cubic SrF$_{2}$ | r²SCAN | static dielectric constant 7 [observed: static permittivity 6.5 (300 K, at 500 Hz-100 GHz)]
GdFeO3 (space group No. 62) | LAK | C33 292 GPa | C44 89.8 GPa | C66 114 GPa
hydroxyl topaz (Al$_{2}$SiO$_{6}$H$_{2}$) (space group No. 62) | vdW-DF2 | cell volume per atom 9 Å3/atom
Fe$_{2}$As (space group No. 129) | BEEF-vdW (remark: in its own antiferromagnetic order) | net spin moment 0.0 μB/atom
Eu (space group No. 229) | r2SCAN0 | shear modulus of a randomly oriented polycrystal 11.1 GPa | E (polycrystalline average) 26.0 GPa | Poisson coefficient ν in the isotropic approximation 0.175 [observed: Eu (bcc, Im-3m): shear modulus 7.9 GPa (300 K), Young's modulus 18.2 GPa, Poisson's ratio 0.152]
kesterite ZnCu$_{2}$GeS$_{4}$ | r²SCAN | enthalpy of formation -0.6 eV atom⁻¹
cubic GaP | vdW-DF3-opt2 | incompressibility 79 GPa [observed: bulk modulus 88 GPa (293 K)]
chalcopyrite ZnGeP2 (space group I-42d) | OFR2 | C33 130 GPa | C44 67.8 GPa | C66 67.2 GPa